First-principles data

Formula & Symmetry & System & Theory & Remark & Result \\
\hline
α-quartz O$_{2}$Si & - & Mg–S complex ($\mathrm{Mg_{Si}}$–$\mathrm{S_{O}}$), charge 0, atom: Mg with 4 O at 1.85 to 2.20 Å, part of the defect & r²SCAN ΔSCF & such values missed their lab check, which had only other elements; the frozen core may make Mg's shifts 10 to 20% too large & Mg 2p binding energy minus that of magnesium substituting for silicon in charge state -2 4.03 eV; initial-state Mg 2p binding-energy shift with respect to the Mg_Si defect with charge -2 4.02 eV; core-hole screening contribution to the Mg 2p binding-energy shift with respect to substitutional Mg_Si with charge -2 0.01 eV \\
aqueous conversion of [Mo(OH)5(H2O)]⁻ (distorted octahedral, triplet) to [MoO(OH)3(H2O)]⁻ (trigonal bipyramidal, singlet) & - & any H2O consumed or released counted as liquid water & ωB97M-V/SMD//B3LYP-D4 with no outer waters & not checked against measurements & ΔG° at 25 °C 4.9 kJ/mol \\
Si & Fd-3m & interstitial C at the 30° Shockley partial, Burgers vector 1/6⟨112⟩, line along ⟨110⟩, glide plane (111), core structure: glide set, with its core atoms paired along the line, one defect per 15.4 Å of line & r2SCAN meta-GGA & this method missed its lab check & binding energy to the dislocation in charge state 0 (positive = attractive) 1.55 eV \\
lone Nb ad-atom on Ru(0001) & - & - & RPBE & the same calculation in r2SCAN+rVV10 missed its lab check on metal adatoms & atomic adsorption energy with respect to the isolated atom (negative means binding) -6.393 eV \\
D019 Ni$_{3}$Zr & P6$_{3}$/mmc & r2SCAN-optimized geometry & r²SCAN + Boltzmann transport with a constant mean free path & this method missed its lab check; a component's sign depends on the scattering that is assumed; the bands' parts of the mean Hall coefficient nearly cancel, so unequal scattering could change even its sign; so anisotropic that a polycrystal's value can lie far from the mean & initial slope dρ_H/dB of the ordinary Hall resistivity for B ∥ a at 295 K (negative if electron-like) -4.53 ×10⁻¹⁰ m³/C; 295 K low-field ordinary Hall coefficient (B along c, electrons negative, holes positive) 13.9 ×10⁻¹⁰ m³/C; direction-averaged initial slope dρ_H/dB of the ordinary Hall resistivity at 295 K (negative if electron-like) 1.62 ×10⁻¹⁰ m³/C \\
rock-salt MgO & - & Al interstitial defect ($\mathrm{Al_{i}}$), lowest-energy structure on the migration pathway & DFT (PBEsol) & not checked against measurements & isotropic elastic dipole in charge state +3 with the Fermi level at the VBM (positive for lattice expansion) 28.5 eV \\
the gas-phase dissociation SnMe3(dmae) → SnMe2(dmae) + CH3 & - & dmae: 2-dimethylaminoethoxo & ωB97M-V//ωB97X-D3(BJ) & not checked against measurements & bond cleavage energy at 0 K 2.82 eV \\
baddeleyite (O$_{2}$Zr) & - & Si interstitial defect ($\mathrm{Si_{i}}$) & r²SCAN with HSE06 band edges & a lower state may be missing; such peaks were too low in GaN & vertical emission energy for radiative hole capture by the 0 state 2.96 eV \\
gaseous ZrCl(NH2)2 & - & name: diamidochlorozirconium & ωB97M-V without VV10//ωB97X-D3(BJ) & - & dipole moment 3.14 D \\
beta-N$_{4}$Si$_{3}$ & - & N-site Sb ($\mathrm{Sb_{N}}$), 3-coordinate N site, mean N–Si bond length 1.74 Å, spin-only moments 1 μB (charge -3) and 0 μB (charge -4) & HISS & it has rearranged away from the named sites; one charge is never the lowest (negative U); an unsure charge correction; such values missed their lab check & vertical excitation energy from the defect level to the CBM, initial charge state -4 1.86 eV; vertical PL energy, valence band hole captured by the defect at q = -4 4.76 eV \\
amorphous InGaZnO4 (cooled at 3 K/ps) & - & O atom (bonded to 1 In and 3 Zn at 1.94 to 2.23 Å), defect-free, quenched sample 8 & LAK on r²SCAN geometries & such values missed their lab check; a learned potential made the glass & ¹⁷O quadrupolar coupling constant C_Q -2.29 MHz \\
wurtzite AlN with Zn on 12.5% of the cation sites and Zr on 12.5% of the cation sites & - & stress-free, one quasi-random Al36Zn6Zr6N48 cell, uniform polarization reversal through the layered hexagonal structure & DFT (PBEsol) & not checked against measurements & ferroelectric switching barrier 137.3 meV per formula unit; E$_{reversed}$ − E$_{initial}$ (dopants fixed in place) -7.6 meV per formula unit; c-axis spontaneous polarization, half the polarization change on switching 119.5 μC cm⁻² \\
Os & P6$_{3}$/mmc & free-standing wire, 0.73 nm across and running along [0001],, 13 atoms per period & PBEsol on rescaled r²SCAN geometries & not checked against measurements & per-atom excess energy E$_{exc}$ vs. bulk (0 K) 2.110 eV atom⁻¹; surface excess energy based on nominal area at 0 K 4.44 J m-2 \\
gaseous Ni(EtCp)F & - & name: (ethylcyclopentadienyl)fluoronickel & ωB97M-V without VV10//ωB97X-D3(BJ) & not checked against measurements & mean static electronic polarizability ⟨α⟩ 14.6 Å3 \\
the gas-phase dissociation EtCOOH → CH3CHC(O)OH + H & - & parent molecule: propionic acid & CCSD(T)//ωB97X-D3(BJ) & not checked against measurements & bond cleavage energy at 0 K 3.98 eV \\
gas-phase dissociative ionization e⁻ + Ir(Me-amd)(C2H4) → Ir(C2H4)⁺ + Me-amd + 2 e⁻ & - & Me-amd: N,N'-dimethylacetamidinato & B2GP-PLYP-D3(BJ)//ωB97X-D3(BJ) & not checked against measurements & thermochemical threshold at 0 K 11.47 eV \\
CoSi$_{2}$(111) without adsorbates, its outer trilayer consisting of one Co plane between two Si planes & - & surface Si atom (bonded to H, 3 Co and 3 Si; level with the adsorbate-free surface's top heavy atom) beside reacted AlHMe2 (split into CH3Al (on Co and Si), H (on Co and Si) and CH3 (on Si)), adsorbed at a surface density of 0.91 × 10¹⁴ per cm² & PBEsol ΔSCF on r²SCAN+rVV10 geometries & its lab check passed, but had no case like this; other products may be lower & Si 2p3/2 core-level binding energy relative to E$_{F}$ (calibrated against one experimental peak) 99.17 eV; XPS chemical shift of Si 2p3/2 from the substrate component -0.40 eV \\
Rh(211): cyclo[CH(O)CHCH$_{2}$CHCHCH]* → cyclo[CCH(O)CHCHCHCH$_{2}$]* + H* & - & - & harmonic transition-state theory on optB88-vdW//rev-vdW-DF2 & the same calculation in rev-vdW-DF2 missed its lab check on barriers & log10 k$_{fwd}$ (s⁻¹) at 200 °C 7.7; log10 k$_{fwd}$ (s⁻¹) at 300 °C 8.6; log10 k$_{fwd}$ (s⁻¹) at 400 °C 9.3; log10 of the reverse reaction rate per site in s⁻¹ at unit coverages and 300 °C 6.1 \\
amorphous In-Ga-Zn-O (In:Ga:Zn = 2:1:2) & - & O atom (bonded to 4 In at 2.09 to 2.63 Å), non-defective cell, melt-quench realization 3 & HSE06 on r²SCAN geometries & such values missed their lab check; a learned potential made the glass & ¹⁷O quadrupolar coupling constant C_Q -2.27 MHz \\
gas-phase dissociation SiMe2(SMe) → SiMe(SMe) + CH3 & - & - & CCSD(T)//ωB97X-D3(BJ) & not checked against measurements & bond cleavage energy at 0 K 2.11 eV \\
formation of the BCl(O$_{2}$CH)⁺/Cl⁻ ion pair in electron collisions with free BCl$_{2}$(O$_{2}$CH) molecules & - & - & B2GP-PLYP-D3(BJ)//ωB97X-D3(BJ) & not checked against measurements & thermochemical threshold at 0 K 8.41 eV \\
bond scission of adsorbed CH$_{3}$CCCCH that gives CH$_{2}$CCCCH* and H* on molybdenum (110) & - & - & harmonic transition-state theory on r²SCAN+rVV10//rev-vdW-DF2 & the same calculation in rev-vdW-DF2 missed its lab check on barriers & log10 k$_{fwd}$ (s⁻¹) at 200 °C 7.3; log10 k$_{fwd}$ (s⁻¹) at 300 °C 8.3; log10 k$_{fwd}$ (s⁻¹) at 400 °C 9.0; log10 of the reverse reaction rate per site in s⁻¹ at unit coverages and 300 °C 7.4; log10 of the reactive sticking probability at 300 °C 0.0 \\
α-GaN & - & Si–vacancy complex ($\mathrm{Si_{Ga}}$–$\mathrm{V_{Ga}}$), charge -1, spin 1/2, about C1 symmetry, nucleus: Ga with 4 N at 1.94 to 1.96 Å, 4.74 Å from the atom with the most spin & DD-PBE0 on HSE06 geometries & - & ⁶⁹Ga quadrupole coupling constant 2.96 MHz; N↑ − N↓ in the atom's Voronoi cell 0.003 electrons \\
gas-phase reaction NbOBr3 → NbOBr2 + Br & - & - & a collision-limit estimate on CCSD(T)//PBE0-D3(BJ) & not checked against measurements & log10 of an upper bound on the high-pressure rate constant in s⁻¹ at 200 °C -22.8; log10 of an upper bound on the high-pressure rate constant in s⁻¹ at 300 °C -15.8; log10 of an upper bound on the high-pressure rate constant in s⁻¹ at 400 °C -10.9 \\